Simulation summary

Q: What does r2SCANh give for orthorhombic Cu2 Se3 Si1 in Cmc21, orthorhombic?
A: The calculated band gap is 1.62 eV.

Q: What does HSE06+D3(BJ) give for a sheet of TaW2S6 in Cm (1 layer)?
A: The calculated band gap is 0.00 eV.

Q: What does HSE06 give for Mg2Hf2Zn3Cd in Fmmm?
A: The calculated band gap is 0.00 eV.

Q: What does PBEsol give for a (11-20) slab of rhombohedral La1 Sc1 Se2 in R-3m, rhombohedral (11.9 Å thick layer)?
A: The calculated band gap is 0.00 eV.

Task: estimate the HSE06 result for monoclinic Fe2 Ga1 in P21/m, monoclinic.
Answer: calculated band gap 0.00 eV

Q: What does rSCAN give for cubic yttrium fluoride in Pm-3m, cubic?
A: The calculated band gap is 8.00 eV.

Task: estimate the HISS result for the (101) surface of NaAlH4 in I41/a (13.5 Å film).
Answer: calculated band gap 6.08 eV

Q: What does PBEsol+DMFT give for TaNbCo4Al2 in P4/mmm?
A: The calculated band gap is 0.00 eV.

Q: What does HSE06 give for a (0 1 0) slab of monoclinic O4 Rh1 Sb1 in P21/c, monoclinic (9.2 Å thick layer)?
A: The calculated band gap is 2.18 eV.

Task: estimate the rMS-RPBEl result for BaHfAs2 in P63/mmc.
Answer: calculated band gap 0.00 eV

Q: What does r²SCAN give for a (1 1 0) slab of cubic K2 P1 Rb1 in Fm-3m, cubic (11.2 Å thick layer)?
A: The calculated band gap is 0.54 eV.

Task: estimate the r²SCAN result for a (10-10) slab of hexagonal As2 Ti6 Zn1 in P-62m, hexagonal (17.8 Å thick layer).
Answer: calculated band gap 0.00 eV

Task: estimate the HSE06 result for a (10-10) slab of trigonal Cd5 S2 Se4 Zn1 in P31m, trigonal (12.6 Å thick layer).
Answer: calculated band gap 2.39 eV

Task: estimate the HSE06 result for triclinic Ag1 Cu3 Ge2 S6 in P1, triclinic (remark: doubtful).
Answer: calculated band gap 0.62 eV

Q: What does OFR2 give for ScAlGe in I4/mmm?
A: The calculated band gap is 0.00 eV.

Q: What does HSE06 give for orthorhombic Nb1 Ru2 Ta3 in Amm2, orthorhombic?
A: The calculated band gap is 0.00 eV.

Task: estimate the PBEsol+DMFT result for a (11-20) slab of hexagonal Al1 C2 Ru1 Zr4 in P-6m2, hexagonal (4.9 Å thick layer).
Answer: calculated band gap 0.00 eV

Q: What does HISS give for monoclinic O8 Pd3 Zn2 in C2/m, monoclinic?
A: The calculated band gap is 3.50 eV.

Task: estimate the HSE06 result for a (1 0 1) slab of tetragonal Ca1 Pd4 Sn2 in I4/mcm, tetragonal (14.5 Å thick layer).
Answer: calculated band gap 0.00 eV

Task: estimate the HSE06 result for monoclinic Al1 Co3 Si5 in C2/c, monoclinic.
Answer: calculated band gap 0.00 eV

Q: What does r²SCAN give for a (0 1 0) slab of orthorhombic As2 La3 S1 in Immm, orthorhombic (9.0 Å thick layer)?
A: The calculated band gap is 0.00 eV.

Task: estimate the mBJ result for monoclinic Ba1 Hf1 O7 Sn2 in C2, monoclinic.
Answer: calculated band gap 4.17 eV

Task: estimate the r²SCAN result for MgSc3In2 in P4/mmm.
Answer: calculated band gap 0.00 eV

Task: estimate the N12-SX result for hexagonal As1 Ca2 Cu2 P1 in P-6m2, hexagonal.
Answer: calculated band gap 0.33 eV